First-principles data

Hg₇Se₆Te [R3m, rhombohedral], at 1 GPa | r2SCAN meta-GGA | atomic volume: 29.9 Å³/atom
CsNa2CdF5 [Immm] | DFT-LDA | atomic volume: 15.5 Å³/atom
Ag₂CuInS₄ [Ama2, orthorhombic] | PET-OMat-S (machine-learned potential) | atomic volume: 22.4 Å³/atom
Fe14CoCd [Cmmm] | PET-OMat-S (machine-learned potential) | atomic volume: 12.1 Å³/atom
V₂GaS₄ [Fd3̄m, cubic] | DFT (PBEsol) (remark: not the ground state) | atomic volume: 17.7 Å³/atom
CoCu₃Pt₄ [P4/mmm, tetragonal] | DFT (PBEsol) | atomic volume: 13.2 Å³/atom
TiTaNbN₃ [P3m1, trigonal], at 6 GPa | DFT (PBEsol) | atomic volume: 9.9 Å³/atom
PtTaF₆ [Fm3̄m, cubic] | DFT-LDA | atomic volume: 18.8 Å³/atom